According to ωB97M-V//ωB97X-D3(BJ), the reactant complex of the gas-phase oxidative addition Ru(dmbd)(CO)2 + HF → RuH(dmbd)F(CO)2 (singlet; dmbd: 2,3-dimethylbutadiene) (remark: not checked against measurements) has an enthalpy minus the summed enthalpies of the isolated reactants, all at 298 K of -28.0 kJ/mol.
At the PW6B95-D3(BJ)//ωB97X-D3(BJ) level, an intermediate of the gas-phase ligand exchange WBr5 + AlCl3 → WBr4Cl + AlBrCl2 (doublet, with both the old and the new bonds) (remark: not checked against measurements; strong spin-orbit coupling is left out) shows an enthalpy minus the summed enthalpies of the isolated reactants, all at 298 K of -109.7 kJ/mol.
According to PBE0-D3(BJ)//ωB97X-D3(BJ), the prereaction complex for the ligand exchange AlH(CH$_{3}$)$_{2}$(g) + SiH(CH$_{3}$)$_{3}$(g) → AlH$_{2}$(CH$_{3}$)(g) + Si(CH$_{3}$)$_{4}$(g) (singlet) (remark: not checked against measurements) has an enthalpy minus the summed enthalpies of the isolated reactants, all at 298 K of -38.4 kJ/mol.
According to PW6B95-D3(BJ)//ωB97X-D3(BJ), the reactant complex of the gas-phase ligand exchange Sc(N(CH3)2)3 + Si2H6 → ScH(N(CH3)2)2 + CH3N(CH3)SiH2SiH3 (singlet) (remark: not checked against measurements) has an enthalpy minus the summed enthalpies of the isolated reactants, all at 298 K of -44.8 kJ/mol.
According to PW6B95-D3(BJ)//ωB97X-D3(BJ), the product complex for the gas-phase ligand-exchange reaction AlF$_{3}$ + In(CH$_{3}$)$_{3}$ → Al(CH$_{3}$)F$_{2}$ + In(CH$_{3}$)$_{2}$F (singlet) (remark: not checked against measurements) has an enthalpy minus the summed enthalpies of the isolated reactants, all at 298 K of -179.2 kJ/mol.
At the ωB97M-V//ωB97X-D3(BJ) level, the prereaction complex for the ligand exchange Si(CH$_{3}$)$_{2}$(OCH$_{3}$)$_{2}$(g) + Al(CH$_{3}$)$_{3}$(g) → Si(CH$_{3}$)$_{3}$(OCH$_{3}$)(g) + Al(CH$_{3}$O)(CH$_{3}$)$_{2}$(g) (singlet) (remark: not checked against measurements) shows an enthalpy minus the summed enthalpies of the isolated reactants, all at 298 K of -83.7 kJ/mol.
At the r2SCAN-D4//ωB97X-D3(BJ) level, the reactant complex of the gas-phase abstraction Ir(Me-amd)(CO)2 + O → Ir(CH3NC(CH3)NCH2)(CO)2 + OH (triplet; Me-amd: N,N'-dimethylacetamidinate) (remark: not checked against measurements) shows an enthalpy minus the summed enthalpies of the isolated reactants, all at 298 K of -145.7 kJ/mol.
According to PBE0-D3(BJ)//ωB97X-D3(BJ), the prereaction complex for the ligand exchange Al(C$_{2}$H$_{5}$)$_{2}$Cl(g) + Zn(C$_{2}$H$_{5}$)$_{2}$(g) → Al(C$_{2}$H$_{5}$)$_{3}$(g) + Zn(C$_{2}$H$_{5}$)Cl(g) (singlet) (remark: not checked against measurements) has an enthalpy minus the summed enthalpies of the isolated reactants, all at 298 K of -59.1 kJ/mol.
According to PW6B95-D3(BJ)//ωB97X-D3(BJ), the pre-reaction complex of the gas-phase insertion MoBr$_{4}$ + SiH$_{2}$ → Mo(SiH$_{2}$Br)Br$_{3}$ (triplet) (remark: not checked against measurements) has an enthalpy minus the summed enthalpies of the isolated reactants, all at 298 K of -114.7 kJ/mol.
According to PBE0-D3(BJ)//ωB97X-D3(BJ), an intermediate of the gas-phase oxidative addition TaHCp2 + SiH4 → TaH2(SiH3)Cp2 (triplet, with both the old and the new bonds) (remark: not checked against measurements; strong spin-orbit coupling is left out) has an enthalpy minus the summed enthalpies of the isolated reactants, all at 298 K of 57.8 kJ/mol.
At the PW6B95-D3(BJ)//ωB97X-D3(BJ) level, the reactant adduct in the vapor-phase protolysis step NbH$_{3}$F$_{2}$ + H$_{2}$ → NbH$_{4}$F + HF (singlet) (remark: not checked against measurements) shows an enthalpy minus the summed enthalpies of the isolated reactants, all at 298 K of -3.7 kJ/mol.
According to PW6B95-D3(BJ)//ωB97X-D3(BJ), the product complex of the gas-phase protolysis RuCp2 + PH3 → Ru(PH2)Cp + CpH (singlet) (remark: not checked against measurements) has an enthalpy minus the summed enthalpies of the isolated reactants, all at 298 K of 82.7 kJ/mol.
According to r2SCAN-D4//ωB97X-D3(BJ), the product complex of the vapor-phase ligand redistribution VCl4 + AlH(CH3)2 → VHCl3 + Al(CH3)2Cl (spin multiplicity 2) (remark: not checked against measurements) has an enthalpy minus the summed enthalpies of the isolated reactants, all at 298 K of -109.4 kJ/mol.
According to PW6B95-D3(BJ)//ωB97X-D3(BJ), the prereaction complex for the ligand exchange InHCl$_{2}$(g) + AlH$_{3}$(g) → InH$_{2}$Cl(g) + AlH$_{2}$Cl(g) (singlet) (remark: not checked against measurements) has an enthalpy minus the summed enthalpies of the isolated reactants, all at 298 K of -80.5 kJ/mol.
At the PW6B95-D3(BJ)//ωB97X-D3(BJ) level, the initial complex formed between IrCl3 and HI in the gas phase before the oxidative-addition step that yields IrHCl3I (triplet spin state) (remark: not checked against measurements; strong spin-orbit coupling is left out) shows an enthalpy minus the summed enthalpies of the isolated reactants, all at 298 K of -74.6 kJ/mol.
According to ωB97M-V//ωB97X-D3(BJ), the reactant complex of the gas-phase ligand exchange MoBr4 + SiH2Cl2 → MoHBr3 + SiHBrCl2 (triplet) (remark: not checked against measurements) has an enthalpy minus the summed enthalpies of the isolated reactants, all at 298 K of -11.2 kJ/mol.
At the r2SCAN-D4//ωB97X-D3(BJ) level, the product complex of the gas-phase protolysis Nb((CH3)3CN)(N(CH3)2)3 + (CH3)2NNH2 → Nb(CH3N(CH3)NH)((CH3)3CN)(N(CH3)2)2 + HN(CH3)2 (singlet) (remark: not checked against measurements) shows an enthalpy minus the summed enthalpies of the isolated reactants, all at 298 K of -59.8 kJ/mol.
At the PBE0-D3(BJ)//ωB97X-D3(BJ) level, the reactant adduct Hf(N(CH$_{3}$)$_{2}$)4···CH$_{3}$ of the gas-phase abstraction leading to Hf(CH$_{3}$NCH$_{2}$)(N(CH$_{3}$)$_{2}$)3 + CH$_{4}$ (doublet) (remark: not checked against measurements) shows an enthalpy minus the summed enthalpies of the isolated reactants, all at 298 K of -9.1 kJ/mol.
At the ωB97M-V//ωB97X-D3(BJ) level, the product complex of the gas-phase silylation Ru(acac)2(CO)2 + SiH2Cl2 → Ru(SiHCl2)(acac)(CO)2 + Hacac (singlet; Hacac: acetylacetone (enol), acac: acetylacetonate) (remark: not checked against measurements) shows an enthalpy minus the summed enthalpies of the isolated reactants, all at 298 K of -75.0 kJ/mol.
At the PW6B95-D3(BJ)//ωB97X-D3(BJ) level, an intermediate of the gas-phase ligand exchange Nb((CH3)3CN)(N(CH3)2)3 + Al(CH3)2Cl → Nb((CH3)3CN)(N(CH3)2)2Cl + Al(N(CH3)2)(CH3)2 (singlet, with both the old and the new bonds) (remark: not checked against measurements) shows an enthalpy minus the summed enthalpies of the isolated reactants, all at 298 K of -154.6 kJ/mol.
According to r2SCAN-D4//ωB97X-D3(BJ), an intermediate of the gas-phase ligand exchange Ru(CH2CHCH2)2(cod) + BH3 → RuH(CH2CHCH2)(cod) + BH2CH2CHCH2 (singlet, with both the old and the new bonds; cod: 1,5-cyclooctadiene) (remark: not checked against measurements) has an enthalpy minus the summed enthalpies of the isolated reactants, all at 298 K of -87.9 kJ/mol.
According to ωB97M-V//ωB97X-D3(BJ), the gas-phase O + In(CH$_{3}$)$_{3}$ abstraction product complex before dissociation into In(CH$_{2}$)(CH$_{3}$)$_{2}$ and OH (triplet) (remark: not checked against measurements) has an enthalpy minus the summed enthalpies of the isolated reactants, all at 298 K of -142.8 kJ/mol.
According to PW6B95-D3(BJ)//ωB97X-D3(BJ), a reaction intermediate of GaH(CH$_{3}$)$_{2}$ + AlH$_{3}$ → GaH$_{2}$(CH$_{3}$) + AlH$_{2}$(CH$_{3}$) (ligand exchange, gas phase) (singlet, with both the old and the new bonds) (remark: not checked against measurements) has an enthalpy minus the summed enthalpies of the isolated reactants, all at 298 K of -103.5 kJ/mol.
At the ωB97M-V//ωB97X-D3(BJ) level, the reactant complex of the gas-phase protolysis MoO2(acac)2 + (CH3)3CNH2 → MoO2((CH3)3CNH)(acac) + Hacac (singlet; Hacac: acetylacetone (enol), acac: acetylacetonate) (remark: not checked against measurements) shows an enthalpy minus the summed enthalpies of the isolated reactants, all at 298 K of -31.1 kJ/mol.